Computed values

When monoclinic Ti5Co2 [C2/c] is calculated with r2SCAN, the minimum first-shell distance around Ti is 2.301 angstrom and the longest Ti bond length in the first coordination shell is 3.059 angstrom.
When monoclinic TiSnS2Se2 [C2/m] is calculated with r2SCAN+rVV10, the minimum first-shell distance around Ti is 2.461 angstrom and the longest Ti bond length in the first coordination shell is 2.571 angstrom.
We ran r2SCAN on HfTi2Se6 [C2/m] and found that its minimum first-shell distance around Ti is 2.515 angstrom and its longest Ti bond length in the first coordination shell is 2.600 angstrom.
When HfTiS3Se [Cm] is calculated with HSE06+D3, the minimum first-shell distance around Ti is 2.426 angstrom and the longest Ti bond length in the first coordination shell is 2.564 angstrom.
We ran HSE06+D3 on monoclinic TiS3 (titanium trisulfide) [P2_1/m] and found that its minimum first-shell distance around Ti is 2.439 angstrom and its longest Ti bond length in the first coordination shell is 2.631 angstrom.
When monoclinic Ti3NbAl8 [Cm] is calculated with r2SCAN, the minimum first-shell distance around Ti is 2.706 angstrom and the longest Ti bond length in the first coordination shell is 3.032 angstrom.
When tetragonal BaSrTi2O6 (BST50) [P4mm] ((001) biaxial strain, ε = +1.6%) is calculated with PBEsol (remark: doubtful), the minimum first-shell distance around Ti is 1.875 angstrom and the longest Ti bond length in the first coordination shell is 2.041 angstrom.
We ran r2SCAN+D3(BJ) on monoclinic Ti2Sn3S5Se5 [Cm] and found that its minimum first-shell distance around Ti is 2.333 angstrom and its longest Ti bond length in the first coordination shell is 2.705 angstrom.